Computed values

Al4PAs3 (Amm2) | DFT-PBE | calculated largest energy gap near the Fermi level: 1.301 eV | calculated highest occupied to lowest unoccupied eigenvalue gap: 1.301 eV
2H-WS2 (P63/mmc), under +4.5% of biaxial strain in the (0001) plane | hybrid DFT (HSE06) | calculated largest energy gap near the Fermi level: 0.789 eV | calculated highest occupied to lowest unoccupied eigenvalue gap: 0.789 eV; vs measured: unstrained WS2 (layer-type, P63/mmc): band gap = 1.35 eV
TiSi2O6 (C222), N_{O} (next to 2 Si), 4.17% N doping | PBE0+D3(BJ)-ATM (remark: doubtful) | calculated largest energy gap near the Fermi level: 3.397 eV
InAlAsSb (P3m1) | SCAN | calculated largest energy gap near the Fermi level: 0.210 eV | calculated highest occupied to lowest unoccupied eigenvalue gap: 0.210 eV